| Formula | Space group | Method | Remark | Formation enthalpy [eV atom⁻¹] |
|---|---|---|---|---|
| RbAgH3 | I4/mmm | HSE06 hybrid DFT | - | 0.0 |
| trigonal La₃Ag₂Al | #164 | r2SCAN meta-GGA | - | -0.3 |
| orthorhombic Cd₂HgZnTe₃S | #25 | HSE06 hybrid DFT | - | -0.5 |
| rhombohedral PbGe₄S₂Se₃ | #160 | r2SCAN meta-GGA | - | -0.3 |
| tetragonal Ti₄Ru | #87 | DFT (PBEsol) | - | -0.3 |
| Al7PAs5Sb | R3m | DFT (PBEsol) | - | -0.4 |
| triclinic Mg₄ZnCdSe₆ | #1 | MACE-MPA-0+D3(BJ) (machine-learned potential) | - | -1.0 |
| orthorhombic VPd | #51 | HSE06 hybrid DFT | doubtful: it includes the strain energy of another functional's geometry | -0.2 |
| orthorhombic Hf₃SeS₂ | #63 | DFT-LDA | doubtful: it includes the strain energy of another functional's geometry | -1.5 |
| tetragonal MoVIr₂ | #123 | TM | - | -0.4 |
| trigonal GaAl₃N₂P₂ | #156 | r2SCAN+D3(BJ) | doubtful: it includes the strain energy of another functional's geometry | -0.7 |
| orthorhombic Mg₂In | #59 | mBEEF | - | -0.1 |
| Hf2ZrS4Te2 | P3m1 | PET-OMat-S (machine-learned potential) | doubtful: it includes the strain energy of another functional's geometry | -1.3 |
| tetragonal La₂Sc₂Ge₂N | #139 | MS-PBEl | - | -1.2 |
| BaMg2S3 | Immm | PET-OMAD-S (machine-learned potential) | - | -1.7 |
| orthorhombic BiSbOSe₂ | #36 | vdW-DF2 | doubtful: it relaxed to a cell whose proportions differ from the given one's by over 8% | -0.6 |